Simulation summary

PET-OMat-S (machine-learned potential) gives MnCu3Fe2Ge6 (C2/m) a S-wave velocity of the polycrystalline material of 2.620 km s⁻¹ and an elastic Debye temperature θD of 352.2 K. PBEsol predicts that CoNi3Cu2 (P3m1) has a S-wave velocity of the polycrystalline material of 3.123 km s⁻¹ and an elastic Debye temperature θD of 472.5 K. SevenNet-l3i5 (machine-learned potential) predicts that Ti3Fe5RuSi3 (Imm2) has a S-wave velocity of the polycrystalline material of 2.940 km s⁻¹ and an elastic Debye temperature θD of 432.5 K. MACE-MPA-0 (machine-learned potential) gives Sr2InGa3O8 (R-3m) a S-wave velocity of the polycrystalline material of 2.503 km s⁻¹ and an elastic Debye temperature θD of 350.8 K.